Simulation summary

According to r2SCAN, Cu$_{4}$La$_{3}$O$_{2}$P$_{4}$ in #139 has an ε$_{2}$^inter(0.5 eV) of 13, an ε$_{2}$^inter(0.75 eV) of 4.7, an ε$_{2}$^inter(1 eV) of 5.2, an ε$_{2}$^inter(1.25 eV) of 8.7, an ε$_{2}$^inter(1.5 eV) of 5.8 and an ε$_{2}$^inter(2 eV) of 4.1.